Calculated properties

ThRu4B4 (I41/acd) by r²SCAN → ε_1 at 633 nm 8.9, Im(ε) at 633 nm 32
tetragonal MgMnSc2 (P4/mmm, No. 123) by r²SCAN (remark: metallic, and in good metals electrons carry most of the heat) → Pugh's ductility index (B/G) 1.73, longitudinal elastic wave velocity (v_l) 5.52 km s⁻¹, sound velocity v_T (shear mode) 3.15 km s⁻¹, mean acoustic wave velocity 3.50 km s⁻¹, Debye temperature θ_D 376 K, amorphous limit of the lattice thermal conductivity 0.85 W/mK
rhombohedral Ga3GeNa3O8 (R-3m, No. 166) by r²SCAN → mean Bader charge on sodium atoms 0.87 e, mean Bader charge on gallium atoms 1.97 e, mean Bader charge on germanium atoms 2.45 e, mean Bader charge on oxygen atoms -1.37 e
Ca2NiSn6 (Amm2) by r²SCAN → ε_2^inter(0.5 eV) 51, ε_2^inter(0.75 eV) 35, ε_2^inter(1 eV) 35, ε_2^inter(1.25 eV) 28, ε_2^inter(1.5 eV) 21, ε_2^inter(2 eV) 19
rhombohedral Bi2O6ScY (R3, No. 146) by r²SCAN shifted to the HSE06 gap+SOC → threshold energy for direct absorption of 1 per micrometer 3.88 eV, calculated absorption threshold measured from the band-gap energy 0.09 eV, threshold energy for direct absorption of 10 per micrometer 3.99 eV, absorption coefficient at 589 nm from direct transitions 0.00 per μm, ideal solar cell efficiency for a 0.5 μm thick absorber with direct absorption only 0.1 %
orthorhombic Au3BaSb (Cmcm, No. 63) by r²SCAN+rVV10 → ε_2^inter(3 eV) 9.1, ε_2^inter(5 eV) 6.4
tetragonal Ga3GePd4Y2 (P-4m2, No. 115) by r²SCAN → electronic DOS at the Fermi energy 0.47 per eV per atom
triclinic Fe2HNaO8P2 (P-1, No. 2) by r²SCAN+U → conduction-band effective mass 9° off the bc-plane normal 1.2 m0, m_e* at 20° from [01−1] 1.6 m0, electron effective mass m* along a direction tilted 23° from the reciprocal axis b* 2.2 m0
Se2S (P21) by r²SCAN+rVV10 shifted to the HSE06 gap → n_∞ 2.76, optical dielectric constant 7.63, RI at 589 nm 3.15, birefringence Δn at long wavelengths 0.795, birefringence at 589 nm 1.025, threshold energy for direct absorption of 1 per micrometer 2.26 eV
monoclinic AgO6V2 (C2/c, No. 15) by r²SCAN → magnetic moment 0.00 μ_B/atom
monoclinic tristrontium tungstate (Sr3WO6) (C2/m, No. 12) by r²SCAN shifted to the HSE06 gap → threshold energy for direct absorption of 1 per micrometer 4.86 eV, calculated absorption threshold measured from the band-gap energy 0.43 eV, threshold energy for direct absorption of 10 per micrometer 5.06 eV, absorption coefficient at 589 nm from direct transitions 0.00 per μm, ideal solar cell efficiency for a 0.5 μm thick absorber with direct absorption only 0.0 %
trigonal Cl6KLiSb (P-31c, No. 163) by HSE06 → calculated lowest direct bandgap 2.81 eV, calculated band gap including spin-orbit coupling 0.79 eV
monoclinic B3H3O7Zn (P2_1/c, No. 14) by r²SCAN → single-crystal elastic constant C11 138 GPa, single-crystal elastic constant C12 53.1 GPa, single-crystal elastic constant C13 51.6 GPa, single-crystal elastic constant C22 94.7 GPa, single-crystal elastic constant C23 40.6 GPa, single-crystal elastic constant C33 109 GPa
orthorhombic As2Cs8Te (Immm, No. 71) by r²SCAN+rVV10 shifted to the HSE06 gap → n_∞ 2.48, optical dielectric constant 6.13, RI at 589 nm 2.83, birefringence Δn at long wavelengths 0.065, birefringence at 589 nm 0.373, threshold energy for direct absorption of 1 per micrometer 1.50 eV
beta-BaO7Si2V by r²SCAN+U → Weiss constant θ -5.9 K [expt.: Curie-Weiss temperature = -9.2 K (tetragonal, high-temperature fit with temperature-independent term, measured at 0.1 T, magnetic susceptibility)]
rhombohedral K3S8TiY3 (R-3m, No. 166) by r²SCAN+rVV10 → CBM effective mass 2.00 m0
tetragonal F8OsRb (P4/nmm, No. 129) by HSE06 → highest Os on-site moment magnitude within atom-centered spheres 0.51 μ_B
rhombohedral AlFeIn2O6 (R3, No. 146) by r²SCAN+U → effective mass of holes in the a–b plane 4.9 m0, m_h* along c 5.6 m0
CaIrSn2 (Cmcm) by r²SCAN → R(450 nm) 45 %, R(550 nm) 47 %, R(633 nm) 45 %, R(650 nm) 45 %
triclinic C18H14AuCl2PS (P-1, No. 2) by r²SCAN+rVV10 → minimum C–H interatomic distance 1.08 Å, shortest C–C distance 1.39 Å, minimum C–P interatomic distance 1.78 Å, minimum Au–C interatomic distance 2.04 Å, minimum P–S interatomic distance 2.04 Å, minimum Au–Cl interatomic distance 2.33 Å
C9H7IN2O (P-1) by r²SCAN+rVV10 → average Bader volume per C atom 9.5 Å^3, average Bader volume per H atom 5.7 Å^3, average Bader volume per O atom 16.9 Å^3, average Bader volume per N atom 17.1 Å^3, average Bader volume per I atom 47.9 Å^3
rhombohedral F4H3Na (R-3c, No. 167) by r²SCAN → electron DOS effective mass 0.60 m0, electron effective density of states (Nc) at 300 K 1.2e+19 per cm³, spacing of the two lowest CBs 4.68 eV, hole effective mass 5.6 m0, density-of-states mass m_d* for holes 5.3 m0, effective density of states in the valence band at 300 K 3e+20 per cm³
CsKCl2 (R-3m) by r²SCAN+rVV10 → CBM effective mass 0.44 m0
Y2Pd3Ge2 (C2/m) by r²SCAN → zz component of the Y electric-field-gradient tensor in its principal axis system 3.63 ×10²¹ V/m², Y-site field-gradient asymmetry parameter 0.50, zz component of the Ge electric-field-gradient tensor in its principal axis system -5.45 ×10²¹ V/m², Ge-site field-gradient asymmetry parameter 0.41, Ge NQCC (absolute value) 25.8 MHz, position of the highest-frequency peak in the germanium NQR spectrum 4.24 MHz
monoclinic As2Ge3P (C2/m, No. 12) by r²SCAN+rVV10 → Pugh's ductility index (B/G) 1.34, longitudinal elastic wave velocity (v_l) 3.77 km s⁻¹, sound velocity v_T (shear mode) 2.31 km s⁻¹, mean acoustic wave velocity 2.55 km s⁻¹, Debye temperature θ_D 268 K, amorphous limit of the lattice thermal conductivity 0.58 W/mK
hexagonal Sb3Sc10Sn3 (P-62m, No. 189) by r²SCAN → partial DOS of Sc 3d states at E_F per eV and Sc atom 1.04, partial DOS of Sn 5s states at E_F per eV and Sn atom 0.004, partial DOS of Sn 5p states at E_F per eV and Sn atom 0.072, partial DOS of Sb 5s states at E_F per eV and Sb atom 0.005, partial DOS of Sb 5p states at E_F per eV and Sb atom 0.050
cubic Ag4F12Hg3K (Im-3, No. 204) by r²SCAN → calculated band gap E_g of the nonmetallic spin channel 0.35 eV
monoclinic AlNiO4Zn (C2/c, No. 15) by r²SCAN+U → single-crystal elastic constant C44 115 GPa, single-crystal elastic constant C55 115 GPa, single-crystal elastic constant C66 126 GPa, single-crystal elastic constant C15 -1.8 GPa, single-crystal elastic constant C25 14.7 GPa, single-crystal elastic constant C35 -2.0 GPa
tetragonal C3Ca2Ni5 (P4/mbm, No. 127) by r²SCAN → zz component of the Ca electric-field-gradient tensor in its principal axis system 1.39 ×10²¹ V/m², Ca-site field-gradient asymmetry parameter 0.54, Ca NQCC (absolute value) 1.37 MHz, position of the highest-frequency peak in the calcium NQR spectrum 0.285 MHz
tetragonal C24H20AsI (I-4, No. 82) by r²SCAN+rVV10 → zz component of the As electric-field-gradient tensor in its principal axis system 0.61 ×10²¹ V/m², As-site field-gradient asymmetry parameter 0.00, As NQCC (absolute value) 4.61 MHz, position of the highest-frequency peak in the arsenic NQR spectrum 2.30 MHz, zz component of the I electric-field-gradient tensor in its principal axis system 3.97 ×10²¹ V/m², I-site field-gradient asymmetry parameter 0.00
Ba2Ru3O10 (C2/m) by r²SCAN shifted to the HSE06 gap → refractive index at 589 nm nearly normal to the bc plane 2.89, index of refraction along b at a wavelength of 589 nm 3.26, refractive index (589 nm, 6° from c) 4.11
tetragonal AuHf2Ir2 (P4/mbm, No. 127) by r²SCAN → σ_abs/V for a small spherical nanoparticle in water at λ = 400–700 nm 15 μm²/μm³, σ_abs/V for a small spherical nanoparticle in water at λ = 700–1350 nm 5.6 μm²/μm³